First-principles data

[r2SCAN+rVV10] NiPd3Si4 [No. 6], neutral Ni on the Pd site (Ni_Pd) (site 3 of 3), 32-atom supercell, referenced to the pure elements (remark: doubtful: it includes the strain energy of another functional's geometry): defect formation enthalpy ΔHf = 0.21 eV
[r2SCAN+rVV10] CuBaO6I [No. 149]: max. atomic spin moment ms = 1.013 μB
[rMS-RPBEl] (001) NbTa4C4 surface [No. 87], slab thickness = 8.9 Å: electron work function = 3.49 eV
[r2SCAN] Sc2SbBi [No. 57]: ΔHf = -1.00 eV/atom
[HSE06] Be2Cu4Sn2PS7 [Ima2], middle pair (remark: doubtful: it includes the strain energy of another functional's geometry): E(pair) − E(isolated defects) = -0.358 eV
[WC] Au4LaCa3 [No. 229], neutral La on the Au site (La_Au), 32-atom supercell, referenced to the pure elements (remark: doubtful: it includes the strain energy of another functional's geometry): defect formation enthalpy ΔHf = 2.19 eV
[WC] Hf3In [P63/mmc]: N(E) within ~0.4 eV of EF = 0.886 states/eV per atom
[SOGGA] CuNiWTi [No. 99], Zr at the Ti position (Zr_Ti), 12.5% Zr-doped (remark: doubtful: the average over energy may be far from the value at the Fermi level itself, and can even change the other way): N(E) within ~0.4 eV of EF = 0.908 states/eV per atom
[PBEsol] Al8Cu4Rh3Co [No. 44]: average volume per atom = 12.9 Å3/atom
[PBEsol] (11-20) RhNiF6 surface [No. 149], slab thickness = 9.5 Å: surface formation energy = 0.97 J m⁻²
[PBEsol] V2Se3 [No. 11], P at the Se position (P_Se) (3-fold site), on 1 of 18 sublattice sites: N(E) within ~0.4 eV of EF = 0.706 states/eV per atom
[r2SCAN] SiGe [No. 5], neutral Si-site vacancy (V_Si) (site 1 of 3), 30 atoms per supercell: average nearest-neighbor outward relaxation at the defect site = -0.246 Å, maximum host-atom displacement = 0.373 Å
[r2SCAN] CaBa7 [No. 225], neutral Ba-site vacancy (V_Ba) (next to 10 Ba and 2 Ca), Ba-rich case, periodic cell with 32 atoms: defect formation enthalpy ΔHf = 1.03 eV
[optB86b-vdW] Ta2AlLaO8 [No. 8], neutral Al interstitial (Al_i), 24 atoms per supercell: computed largest gap near EF = 1.919 eV, computed energy separation between the highest filled and lowest empty states = 0.035 eV
[LDA] Ca5SbP2 [No. 69], Te at the P position (Te_P), on 1 of 8 sublattice sites: N(E) within ~0.4 eV of EF = 0.303 states/eV per atom
[HLE16] Nb2AlYO8 [No. 5]: CBM effective mass = 2.49 m_e